DFT results

- orthorhombic AgCoF<sub>4</sub> (silver cobalt fluoride) (space group Cmcm, #63): r2SCAN+U magnetization M 0.00 μB per atom
- tetragonal CdGa<sub>2</sub>GeAs<sub>4</sub> (space group I-42m, #121): r2SCAN+rVV10 magnetization M 0.00 μB per atom
- Sr2ScPaO6 (space group P21/c): r²SCAN magnetization M 0.00 μB per atom
- cubic Li<sub>2</sub>AuAs (lithium gold arsenide) (space group F-43m, #216): r²SCAN magnetization M 0.00 μB per atom